| Compound | Case | Functional | Remark | Result |
|---|---|---|---|---|
| Sb-substituted ZnTe (F-43m, Te-site dopant fraction 6.25%, dopant concentration 1.1×10²¹ cm⁻³) | ordered neutral dopants, r2SCAN+rVV10 lattice parameters of the pristine host, spin-orbit coupling neglected | HSE06 on r2SCAN geometries | not checked against measurements | E_VBM − E_F (pristine host, rigid bands, equal hole concentration) 0.255 eV; electronic density of states at E_F from the undoped band structure, held rigid with the same number of valence band holes 6.8e+21 per eV per cm³ |
| interstitial O near the interface of amorphous Al2O3 on β-Ga2O3(-201) | 0.7 Å into the β-Ga2O3 from interface 1, bonded to 3 Ga at charge +1, bonded to 3 Ga at charge -2 | HISS | one site in one model; the defect moves or rebonds away from this site; not converged with the cell's size; its depth differs with its charge; the same calculation in HSE06 missed its lab check | ε(0/-2) − E_VBM(β-Ga2O3) 4.14 eV |